Calculated properties

PET-OMAD-S+D3(BJ) (machine-learned potential) predicts that CaCdAg4S4 (C2/m) has a formation energy per atom of -0.60 eV atom⁻¹.
AM05 gives Ag4SnSb (P4/mmm) a formation energy per atom of 0.03 eV atom⁻¹.